First-principles data

We ran DFT (r2SCAN) on VNi7 (P-6m2) and found that its DOS within ~0.2 eV of EF is 1.500 states/eV per atom, its VRH shear modulus G is 86.87 GPa, its Hill-averaged Young's modulus is 232.0 GPa, its elastic tensor component C11 is 368.4 GPa, its elastic tensor component C12 is 185.3 GPa and its elastic tensor component C13 is 147.1 GPa.

We ran DFT (r2SCAN) on Zr2Ti2Ag (Cmmm) and found that its bulk modulus B0 is 102 GPa.

When C6H10INO2 (P-1) is calculated with HSE06+D3, the calculated lowest direct band-gap energy E_dir is 5.070 eV.

We ran DFT (LDA) on La4NiPdN4 (Cmmm) and found that its DOS within ~0.2 eV of EF is 0.217 states/eV per atom.

We ran DFT (r2SCAN) on TaPd8 (I4/mmm) and found that its E_f is -0.34 eV per atom.

When LaAu2Li2 (I4/mmm) is calculated with hybrid DFT (HSE06), the DOS within ~0.2 eV of EF is 0.439 states/eV per atom, the VRH shear modulus G is 18.35 GPa, the Hill-averaged Young's modulus is 48.96 GPa, the elastic tensor component C11 is 68.90 GPa, the elastic tensor component C12 is 49.20 GPa and the elastic tensor component C13 is 34.10 GPa.

Measurements on BeSe (zincblende, F-43m) at ambient pressure find a smallest direct gap of 5.5 eV (direct gap at zone centre). When B8 BeSe (under an applied pressure of 6 GPa) is calculated with HISS, the calculated lowest direct band-gap energy E_dir is 3.830 eV and the reciprocal of the direction-averaged inverse hole effective mass is 0.370 m_0.

We ran rVV10 on C18H10Cl2O2S2 (P-1) and found that its reciprocal of the direction-averaged inverse hole effective mass is 5.608 m_0.

When MnNi2 (C2/m) is calculated with PBEsol+DMFT, the maximum long-time d-shell magnetic moment in the paramagnetic phase is 3.245 Bohr magnetons and the largest instantaneous d-electron local moment is 3.473 Bohr magnetons.

When Y2CoNi3Si4 (P-4m2) is calculated with DFT (r2SCAN), the net magnetic moment μ is 0.08 Bohr magnetons per atom.

When CuAg3Hg2Si2S8 (P1) is calculated with hybrid DFT (HSE06), the calculated VBM–CBM gap is 1.68 eV.

We ran PBEsol+DMFT on AgAuNiSn (P3m1) (under an applied pressure of 10 GPa) and found that its maximum long-time d-shell magnetic moment in the paramagnetic phase is 0.041 Bohr magnetons, its largest instantaneous d-electron local moment is 0.943 Bohr magnetons and its quasiparticle mass renormalisation is 1.217.

When Sb2InSe4Cl (C2/m) is calculated with hybrid DFT (HSE06), the calculated VBM–CBM gap is 1.62 eV.

We ran DFT (r2SCAN) on wolframite-type ScTaO4 (+2.4% [010] uniaxial strain, lateral dimensions fixed) (remark: doubtful) and found that its me* is 1.60 m_0.

We ran DD-r²SCANH on Cd3GeS3Te (Amm2) (-4.5% biaxial strain in the (001) plane, other dimensions held) and found that its calculated VBM–CBM gap is 1.68 eV.

When MnPtRh2 (P4/mmm) (under an applied pressure of 2.5 GPa) is calculated with hybrid DFT (HSE06), the net magnetic moment μ is 1.15 Bohr magnetons per atom.

When Fe2Rh5Cu (I4/mmm) is calculated with DFT (PBEsol), the E_f is 0.01 eV per atom.

Experiment gives SnO2 (P42/mnm) a refractive index of 2 (at 589 nm). We ran HSE06+BSE on alpha-PbO2-type SnO2 (Pbcn) and found that its reflectance R at λ = 589 nm is 12.40 % and its optical constant n at 589 nm is 2.087.

We ran LAK on Cd6Si2NF (Fm-3m) (remark: doubtful: it includes the strain energy of another functional's geometry) and found that its E_f is 0.23 eV per atom.

When NbPd2 (Immm) (+1.2% equibiaxial strain in (001)) is calculated with DFT (r2SCAN), the DOS within ~0.2 eV of EF is 0.603 states/eV per atom, the average Fermi velocity is 5.533 10⁵ m/s, the total energy per atom referenced to zero strain is 5.169 meV per atom and the mean in-plane normal stress in the tension-positive convention is 4.301 GPa.

When MgZn5S4Se2 (P3m1) (at 4 GPa) is calculated with GW (G₀W₀@HSE06), the calculated lowest direct band-gap energy E_dir is 3.500 eV.

We ran MACE-MPA-0 (machine-learned potential) on ordered Sn0.25Si0.75O2 (Immm) (-2.25% [100] uniaxial strain, lateral dimensions fixed) and found that its total energy per atom referenced to zero strain is 8.981 meV per atom and its σ (uniaxial, tension positive) is -14.21 GPa.

We ran DFT (r2SCAN) on Ga6C3N2 (R-3m) and found that its bulk modulus B0 is 157 GPa.

We ran PET-OMat-S (machine-learned potential) on V2PdCu (P4/mmm) ([001], [110] shear strain component = +4.5%) and found that its total energy per atom referenced to zero strain is 8.892 meV per atom and its τ is 4.731 GPa.

Experimentally, unstrained Mn3Ge (D0_22, I4/mmm) has a saturation moment per atom of 0.23 μB (298 K, composition Mn3.4Ge). When Mn3Ge (Pm-3m) (+3% uniaxial strain along [001], other dimensions held) is calculated with DFT (PBEsol), the net magnetic moment μ is 1.29 Bohr magnetons per atom.

We ran r²SCAN+rVV10 on Mn6AlGe (P-6m2) (remark: not the ground state) and found that its E_f is -0.14 eV per atom.

When RbLiHfF6 (P312) is calculated with PET-MAD-S 1.6 (machine-learned potential), the elastic tensor component C44 is 14.68 GPa, the ν_VRH is 0.298, the polycrystalline P-wave velocity is 3.344 km/s, the speed of sound (shear waves, polycrystal) is 1.794 km/s and the θD from elastic constants is 232.1 K.

We ran r²SCAN+D3(BJ)-ATM on C17H15NO4 (P1) and found that its E_f is -0.16 eV per atom.

When TiPd6Bi (P4/mmm) is calculated with hybrid DFT (HSE06), the calculated VBM–CBM gap is 0.00 eV.

When Ga2Al2NP3 (Cm) is calculated with GFN1-xTB (tight binding) (remark: without LO-TO splitting), the maximum zone-center phonon frequency (no LO-TO splitting) is 404 cm⁻¹.

When unstrained PuRh3 (AuCu3 type, Pm-3m) is measured, the band gap is 0 eV (metallic, no gap). We ran DFT (LDA) on PuRh3 (Pm-3m) (+1.2% equibiaxial strain in (111)) and found that its calculated VBM–CBM gap is 0.00 eV.

We ran SCAN+rVV10 on Pd3Ge (Fm-3m) and found that its V/N is 14.5 Å³/atom.